Calculated properties

formula, space group, functional, result
Fr2SrP2O7, "C2/c, monoclinic", r2SCAN, EFG tensor eigenvalue Vzz for Fr -16.5 ×10²¹ V/m²; asymmetry parameter of the electric field gradient at Fr 0.90; EFG tensor eigenvalue Vzz for Sr 5.41 ×10²¹ V/m²; asymmetry parameter of the electric field gradient at Sr 0.27; abs(CQ) for Sr 39.9 MHz; highest nuclear quadrupole resonance frequency of strontium 6.61 MHz
MgMnV4O12, "C2, monoclinic", r2SCAN+U, EFG tensor eigenvalue Vzz for Mg -0.36 ×10²¹ V/m²; asymmetry parameter of the electric field gradient at Mg 0.47; abs(CQ) for Mg 1.72 MHz; highest nuclear quadrupole resonance frequency of magnesium 0.496 MHz; EFG tensor eigenvalue Vzz for Mn -1.77 ×10²¹ V/m²; asymmetry parameter of the electric field gradient at Mn 0.84
NiCoTe4, "P2/m, monoclinic", r2SCAN+rVV10, EFG tensor eigenvalue Vzz for Ni 1.04 ×10²¹ V/m²; asymmetry parameter of the electric field gradient at Ni 0.37; abs(CQ) for Ni 4.08 MHz; highest nuclear quadrupole resonance frequency of nickel 2.08 MHz; EFG tensor eigenvalue Vzz for Co 2.24 ×10²¹ V/m²; asymmetry parameter of the electric field gradient at Co 0.17
Zr6VRh5, "Immm, orthorhombic", r2SCAN, EFG tensor eigenvalue Vzz for V -0.79 ×10²¹ V/m²; asymmetry parameter of the electric field gradient at V 0.37; abs(CQ) for V 0.992 MHz; highest nuclear quadrupole resonance frequency of vanadium 0.210 MHz